At the r2SCAN+rVV10 level, layered hexagonal AlN co-doped with 16.7 cat% Zn and 16.7 cat% Si, held flat (lattice-matched in plane to wurtzite (0001), biaxially strained by -3%, one SQS supercell (Al₃₂Zn₈Si₈N₄₈)) shows a mean atomic charge of Al from Bader analysis of 2.51 e, a mean atomic charge of Zn from Bader analysis of 1.10 e, a mean atomic charge of Si from Bader analysis of 3.15 e and a mean atomic charge of N from Bader analysis of -2.38 e.

At the r2SCAN+rVV10 level, rock salt AlN with Be on 16.7% of the cation sites and Ge on 16.7% of the cation sites (stress-free, one quasi-random Al32Be8Ge8N48 cell) shows a mean atomic charge of Al from Bader analysis of 2.54 e, a mean atomic charge of Ge from Bader analysis of 2.21 e, a mean atomic charge of Be from Bader analysis of 1.74 e and a mean atomic charge of N from Bader analysis of -2.35 e.

According to r2SCAN+rVV10, zinc blende AlN with Mg on 12.5% of the cation sites and Ge on 12.5% of the cation sites (stress-free, one quasi-random Al36Mg6Ge6N48 cell) has a mean atomic charge of Al from Bader analysis of 2.49 e, a mean atomic charge of Ge from Bader analysis of 2.04 e, a mean atomic charge of Mg from Bader analysis of 1.69 e and a mean atomic charge of N from Bader analysis of -2.33 e.

At the r2SCAN+rVV10 level, Zn-Ge codoped zincblende AlN with 12.5% and 12.5% of the cations replaced, respectively (relaxed lattice parameters and positions (zero stress), one Al₃₆Zn₆Ge₆N₄₈ SQS, no configurational averaging) shows a mean atomic charge of Al from Bader analysis of 2.49 e, a mean atomic charge of Ge from Bader analysis of 2.05 e, a mean atomic charge of Zn from Bader analysis of 1.08 e and a mean atomic charge of N from Bader analysis of -2.26 e.

At the r2SCAN+rVV10 level, (Si, C)-codoped rock-salt Al₀.₆₇Sc₀.₃₃N with 2.08% of the cations replaced by Si and 2.08% of the anions by C (relaxed lattice parameters and positions (zero stress), one Al₃₁Sc₁₆SiCN₄₇ SQS, no configurational averaging) shows a mean atomic charge of Al from Bader analysis of 2.52 e, a mean atomic charge of Sc from Bader analysis of 1.89 e, a mean atomic charge of Si from Bader analysis of 2.98 e, a mean atomic charge of N from Bader analysis of -2.31 e and a mean atomic charge of C from Bader analysis of -2.76 e.

According to r2SCAN+rVV10, zinc blende Al0.75Sc0.25N with Ca on 2.08% of the cation sites and Si on 2.08% of the cation sites (stress-free, one quasi-random Al34Sc12SiCaN48 cell) has a mean atomic charge of Al from Bader analysis of 2.48 e, a mean atomic charge of Sc from Bader analysis of 1.86 e, a mean atomic charge of Ca from Bader analysis of 1.40 e, a mean atomic charge of Si from Bader analysis of 3.12 e and a mean atomic charge of N from Bader analysis of -2.32 e.

At the r2SCAN+rVV10 level, layered hexagonal (held flat) AlN with Ca on 8.33% of the cation sites and Hf on 8.33% of the cation sites (clamped to the wurtzite phase's (0001) plane at +2% biaxial strain, one quasi-random Al40Ca4Hf4N48 cell) shows a mean atomic charge of Al from Bader analysis of 2.52 e, a mean atomic charge of Ca from Bader analysis of 1.37 e, a mean atomic charge of Hf from Bader analysis of 2.35 e and a mean atomic charge of N from Bader analysis of -2.40 e.

At the r2SCAN+rVV10 level, Zn-Sn codoped zincblende AlN with 25% and 25% of the cations replaced, respectively (relaxed lattice parameters and positions (zero stress), one Al₂₄Zn₁₂Sn₁₂N₄₈ SQS, no configurational averaging) shows a mean atomic charge of Al from Bader analysis of 2.49 e, a mean atomic charge of Sn from Bader analysis of 2.00 e, a mean atomic charge of Zn from Bader analysis of 1.09 e and a mean atomic charge of N from Bader analysis of -2.02 e.

At the r2SCAN+rVV10 level, layered hexagonal AlN co-doped with 16.7 cat% Be and 16.7 cat% Sn, held flat (relaxed lattice parameters and positions (zero stress), one Al₃₂Be₈Sn₈N₄₈ SQS, no configurational averaging) shows a mean atomic charge of Al from Bader analysis of 2.52 e, a mean atomic charge of Be from Bader analysis of 1.74 e, a mean atomic charge of Sn from Bader analysis of 2.15 e and a mean atomic charge of N from Bader analysis of -2.33 e.

At the r2SCAN+rVV10 level, ZrO₂ in the antipolar Pbca structure, dual-substituted on the cation sublattice with 6.25% Al and 6.25% Ta (0% biaxial strain relative to the polar phase's (001) plane, lowest-energy orientation for this phase, one Zr₂₈Al₂Ta₂O₆₄ SQS cell) shows a mean atomic charge of Al from Bader analysis of 2.60 e, a mean atomic charge of Zr from Bader analysis of 2.69 e, a mean atomic charge of Ta from Bader analysis of 3.04 e and a mean atomic charge of O from Bader analysis of -1.35 e.